Compound, Symmetry, Case, Method, Remark, Surface energy [J/m²]
delafossite CuLaO₂ (11-20) surface, R-3m, slab thickness = 3.8 Å, DFT-PBE, doubtful: it includes the strain energy of another functional's geometry, 0.60
Zn₄CaSrP₄ (010) surface, C2/m, slab thickness = 4.0 Å, PW91, doubtful: it includes the strain energy of another functional's geometry, 0.76
Al₄Ni₃ (001) surface, C2/m, slab thickness = 9.1 Å, DFT-PBE, -, 1.40
α-Mg3Bi2, P-3m1, "(11-20) surface, 4.7 Å film", DFT-PBEsol, -, 0.44
CoPdOSe (11-20) surface, R3m, slab thickness = 4.8 Å, DFT (LDA), doubtful: it includes the strain energy of another functional's geometry, 0.93
ordered PbS₀.₆Te₀.₄ (11-20) surface, R-3m, slab thickness = 4.3 Å, DFT-PBEsol, -, 0.25
w-BN (11-20) surface, -, slab thickness = 5.1 Å, PET-OMat-S (machine-learned potential), -, 2.18
SnZnLi₃ (11-20) surface, R3m, slab thickness = 6.8 Å, DFT-PBEsol, -, 0.87
L12 Fe₃Pt (111) surface, -, slab thickness = 6.5 Å, MEAM (force field), -, 2.32
ordered Sn₀.₅Si₀.₅O₂ (100) surface, Pmn2₁, slab thickness = 7.4 Å, PBE+D3(BJ), doubtful: it includes the strain energy of another functional's geometry, 1.71
CsLiBr2, P4/nmm, "(100) surface, 15.7 Å film", SCAN, doubtful: it includes the strain energy of another functional's geometry, 0.19
NbTiSi₄ (110) surface, F222, slab thickness = 6.2 Å, MACE-MPA-0 (machine-learned potential), -, 2.28
epsilon-Bi2O3, Pccn, "(001) surface, 8.4 Å film", DFT-PBE, doubtful: it includes the strain energy of another functional's geometry, 0.86
Pd2BiSb, P-6m2, "(11-20) surface, 8.4 Å film", DFT-PBE, -, 0.66
geikielite (MgTiO3), R-3, "(0001) surface, 18.5 Å film", DFT-PBE, doubtful: it includes the strain energy of another functional's geometry, 1.06
NbTaO₅ (100) surface, Pmn2₁, slab thickness = 3.9 Å, DFT-PBE, -, 0.52
η-Ni₃Ti (0001) surface, -, slab thickness = 6.2 Å, MACE-MPA-0 (machine-learned potential), -, 1.89
GeSiN₂O (001) surface, P2₁, slab thickness = 14.4 Å, DFT-PBEsol, -, 1.58
AlNi (10-10) surface, R-3m, slab thickness = 6.2 Å, LDA (VWN), doubtful: it includes the strain energy of another functional's geometry, 1.68
scheelite-type BaWO4, I41/a, "(001) surface, 9.7 Å film", rSCAN, doubtful: it includes the strain energy of another functional's geometry, 0.45
C49 HfSi2, Cmcm, "(001) surface, 7.3 Å film", DFT-r2SCAN, doubtful: it includes the strain energy of another functional's geometry, 1.58
Ga₅InN₆ (10-10) surface, P31m, slab thickness = 4.9 Å, DFT-PBEsol, -, 1.86
SnO2, P3121, "(0001) surface, 8.3 Å film", DFT-PBEsol, -, 0.53
AlGa₂P₃ (100) surface, I-4m2, slab thickness = 3.9 Å, PET-OMAD-S (machine-learned potential), -, 0.76